Calculated properties

[LDA] Bi₃Sb₃Se₃TeS₅, two-dimensional (2D) nanosheet (remark: doubtful: it includes the strain energy of another functional's geometry): enthalpy of mixing from the two-dimensional end members BiSbSeTe₂ and BiSbSeS₂ of the same structure type = -2.511 meV/atom
[PBEsol] Bi₃Sb₃Se₃Te₂S₄, two-dimensional (2D) nanosheet (remark: doubtful: the cell and its end members may not have kept one structure): enthalpy of mixing from the two-dimensional end members BiSbSeTe₂ and BiSbSeS₂ of the same structure type = 2.912 meV/atom